Simulation summary

Ca2AsPS6 (R3) was studied in rVV10, where its volume equals 24.5 Å³/atom.

NaGeO<sub>6</sub>I (P312) (-3% isotropic strain within the (0001) plane) was studied in DFT-PBEsol, where its volume equals 12.2 Å³/atom.